Formula	Symmetry	Method	Remark	Result
V2CrNi9	P4/mmm	r2SCAN	-	R(450 nm) 69 %; R(550 nm) 68 %; R(633 nm) 66 %; R(650 nm) 66 %
PdBrCl$_3$	P1, #1	r2SCAN+rVV10 shifted to the HSE06 gap	-	calculated absorption threshold measured from the band-gap energy 0.08 eV; optical absorption edge at 10 μm⁻¹ (direct transitions only) 1.72 eV; direct optical absorption coefficient α at λ = 589 nm 15 per μm; maximum theoretical PV efficiency for a 0.5-micrometer-thick absorber (direct absorption only) 27.2 %
WMo2O6	P42/mnm	r2SCAN+U	-	mean net atomic charge of W from Bader analysis 3.21 e; mean net atomic charge of Mo from Bader analysis 2.05 e; mean net atomic charge of O from Bader analysis -1.22 e
LaPuCd$_2$Sb$_2$O$_2$	P4mm, #99	r2SCAN	-	Pu 5f orbital occupancy per atom 5.2; occupied Pu 5f band centre relative to the VBM -1.20 eV; Cd 4d orbital occupancy per atom 10; occupied Cd 4d band centre relative to the VBM -9.51 eV; Sb 5s orbital occupancy per atom 1.7; occupied Sb 5s band centre relative to the VBM -9.39 eV
zirconium niobium selenide (Zr$_2$NbSe$_4$)	C2/m, #12	r2SCAN	-	average Bader volume of Zr 14.4 Å3; average Bader volume of Nb 15.9 Å3; average Bader volume of Se 27.9 Å3
Sc-Zn-Sn compound ScZn$_2$Sn$_2$	Cmcm, #63	r2SCAN	-	interband part of Im ε(ω) at a photon energy of 3 eV 19; interband part of Im ε(ω) at a photon energy of 5 eV 6.8
sodium thallium silver bromide (Na$_2$TlAg$_3$Br$_6$)	C2/m, #12	HSE06	-	calculated electronic band gap 3.06 eV
molybdenum(III) fluoride	Pm$\bar{3}$m, #221	r2SCAN+U	-	m$_e$* 0.83 m0
elemental bismuth-V	-	r2SCAN+rVV10	-	C11 73.9 GPa; C12 52.8 GPa; C44 24.1 GPa
Ta-Ni-Ru compound Ta$_6$NiRu$_5$	Immm, #71	r2SCAN	-	resistivity–mean free path product along the worst axis 12.7 ×10⁻¹⁶ Ω m²
Sm3GaO6	Cmc21	HSE06	4f levels left out	calculated direct gap E$_g$^dir 5.47 eV
Rb2Ag2PaTe4	C2/m	r2SCAN+rVV10	-	average Bader volume of Rb 29.0 Å3; average Bader volume of Ag 22.2 Å3; average Bader volume of Pa 23.2 Å3; average Bader volume of Te 43.7 Å3